First-principles data

Q: What does rev-vdW-DF2 on r²SCAN+rVV10 geometries give for one CH4 molecule in OSG (SiCOH) with a Si-CH$_2$-Si to Si-O-Si ratio of 1:3 (Si$_{32}$C$_{16}$O$_{48}$H$_{32}$ cell) (bottleneck of a single cell, ring of 8 Si + 2 C + 6 O, center 1.49 Å from nearest unperturbed host atom, min. contact H–H 2.07 Å) (remark: not checked against measurements; the glass is a bond-switching model)?
A: The activation energy for permeation, from the gas phase to the top of the easiest path through the glass is 0.99 eV and the migration energy E$_m$ (deepest site to the peak of the lowest-barrier path across the glass) is 1.26 eV.